Computed values

Crystal; Functional; Result
P21/m Ir4Si5 (001)/Cmcm ZrSi2 (010) stack; r2SCAN+rVV10; "separation work 3.35 J/m²; shortest interfacial contact distance 2.40 angstrom; junction contact potential 0.709 eV"
Pn-3m Cu2O (110)/F-43m GaSb (110) stack; r2SCAN+rVV10; "separation work 1.13 J/m²; shortest interfacial contact distance 1.98 angstrom; interface dipole -0.396 eV"